Calculated properties

revTPSS run on C15 TaV2, Hf_Ta defect, 1 in every 8 substituted finished: density of states within about 0.4 eV of the Fermi energy = 1.442 states/eV per atom
DFT-LDA run on (001)-oriented MgV4S8 surface (F-43m), 9.7 Å thick film finished: magnetization M = 0.4 Bohr magnetons per atom
r2SCAN meta-GGA run on wurtzite-stannite Cu2ZnGeS4 (Pmn2_1), vanadium on the Cu site, 1 in every 8 substituted finished: cell parameter a = 7.435 Å, unit-cell parameter b = 6.527 Å, cell length c = 6.220 Å, average distance from the dopant site to its 4 nearest neighbors = 2.376 Å, volume change per atom = 1.798 %
HSE06 hybrid DFT run on (100)-oriented YRhAu2 surface (I-4m2), 10.4 Å thick film finished: density of states within about 0.2 eV of the Fermi energy = 0.335 states/eV per atom
DFT-LDA run on Ti2Ru3Ir3Al4 (Imm2), Rh_Ir defect (next to 6 Al, 4 Ir, 2 Ru and 2 Ti), 1 in every 6 substituted (remark: doubtful: it includes the strain energy of another functional's geometry) finished: substitutional energy = -0.1 eV
HSE12s run on Ti3MoRh (Cmcm) finished: density of states within about 0.2 eV of the Fermi energy = 0.819 states/eV per atom
HSE06 hybrid DFT run on Mg2Cd4S5Se (Cm) finished: calculated largest energy gap near the Fermi level = 2.689 eV, calculated energy gap between occupied and unoccupied states = 2.689 eV
HSE06 hybrid DFT run on ordered Ge0.75Si0.25 (Cmcm), Ga_Ge defect (next to 4 Ge), 1 in every 24 substituted finished: calculated largest energy gap near the Fermi level = 0.629 eV, calculated energy gap between occupied and unoccupied states = 0.000 eV
r²SCAN+SOC run on Au3Zn (P-6m2) (remark: doubtful: it includes the strain energy of another functional's geometry) finished: ΔH_f = -0.1 eV/atom
DD-RSH-CAM run on Mg3CdZn4O8 (P3m1), neutral O vacancy (site 6 of 8), 48-atom cell finished: calculated largest energy gap near the Fermi level = 3.455 eV, calculated energy gap between occupied and unoccupied states = 3.455 eV
MACE-MPA-0 (machine-learned potential) run on (11-20)-oriented NbAu2Ag surface (R3m), 4.4 Å thick film finished: E_surf = 1.1 J/m2
PBEsol+DMFT run on Ta8RuAlC6 (P-6m2) finished: largest persistent d-electron local moment in the paramagnet = 0.092 Bohr magnetons, instantaneous d-shell moment (maximum over sites) = 1.542 Bohr magnetons
DFT-LDA run on (001)-oriented Pt4Cu5Ge surface (P-1), 11.5 Å thick film finished: work function Φ = 5.1 eV
AM05 run on (100)-oriented PtSi surface (I4/mcm), 8.2 Å thick film (remark: doubtful: it includes the strain energy of another functional's geometry) finished: E_surf = 1.3 J/m2
HSE06 hybrid DFT run on BiAlO3, (100) film, about 8 Å thick (on the ordered crystal's own axes), with La for the outermost Bi finished: IP = 6.3 eV
optB88-vdW run on Nb4InSiC2 (P-6m2) finished: density of states within about 0.4 eV of the Fermi energy = 0.450 states/eV per atom